Computed values

germanium disulfide (GeS2) (space group Fdd2), zinc at the germanium position (site 1 of 2), substitution level 1/12 / hybrid DFT (HSE06) / computed widest gap in the density of states around EF: 2.851 eV / computed E_LUMO − E_HOMO: 2.851 eV; vs experiment: undoped GeS2 (amorphous): optical gap 3.15 eV